Calculations on Pt on 1-plane MgSe on InP(110) with PBE yield an energy barrier for electrons of 1.13 eV, a midgap state density (log10) of 14.04 per eV and cm² and a work of separation W<sub>sep</sub> of 1.29 J/m².

With LDA, we obtain for platinum on the arsenic-covered, 3-atomic-plane-thick AlP film on (110) silicon an energy barrier for electrons of 1.19 eV, a midgap state density (log10) of 13.20 per eV and cm² and a work of separation W<sub>sep</sub> of 1.01 J/m².

Calculations on La on 1-plane MgS on GaP(110) with r2SCAN yield an energy barrier for electrons of 1.63 eV.

With PBE, we obtain for the Zr<sub>3</sub>Si<sub>5</sub>/Si interface at a doping concentration of 1 × 10²⁰ cm⁻³ an energy barrier for electrons of -0.0981 eV, a work of separation W<sub>sep</sub> of 2.32 J/m², a penetration of E<sub>F</sub> into the bands of the slab of 0.098 eV and a decimal logarithm of the specific contact resistivity ρ<sub>c</sub> on the p-doped semiconductor of -7.02 Ω cm².

Calculations on silver on the phosphorus-covered, 3-atomic-plane-thick ZnS film on (110) silicon with r2SCAN yield an energy barrier for electrons of 1.23 eV.

Calculations on CoSi2 on Si, type B, 2/3 As in plane 2, doped to 3 × 10²⁰ cm⁻³ with PBE yield an energy barrier for electrons of -0.138 eV, a work of separation W<sub>sep</sub> of 2.27 J/m², a penetration of E<sub>F</sub> into the bands of the slab of 0.14 eV and a decimal logarithm of the specific contact resistivity ρ<sub>c</sub> on the p-doped semiconductor of -8.15 Ω cm².

With r2SCAN, we obtain for the Ti overlayer separated from the (110) face of GaP by 2 silicon planes an energy barrier for electrons of 1.36 eV.

Calculations on silver on the hydrogen-covered (110) surface of germanium with r2SCAN yield an energy barrier for electrons of 0.0837 eV.